DFT results

## polar orthorhombic ZrO2, Cu incorporated on the Zr sublattice
r²SCAN results
remark: the spin is unsure
Cu local moment for q = +4 (PAW sphere): 0.11 Bohr magnetons
Cu local moment for q = +1 (PAW sphere): 0.91 Bohr magnetons
Cu local moment for q = -1 (PAW sphere): 0.92 Bohr magnetons
Cu local moment for q = -2 (PAW sphere): 0.67 Bohr magnetons

## MgAl2O4 spinel, Cu incorporated on the Mg sublattice
r²SCAN results
remark: the spin is unsure
Cu local moment for q = 0 (PAW sphere): 0.72 Bohr magnetons